Computed values

1. diamond cubic Si (No. 227), Ni at an interstitial site adjacent to Al at a substitutional site, charge 0, spin 1/2, about Cs symmetry, nucleus: Si with 4 Si at 2.36 Å, 5.88 Å from the atom with the most spin, mean of 2 alike: PBEsol on HSE06 geometries net unpaired spin inside the atomic Voronoi polyhedron 0.018 electrons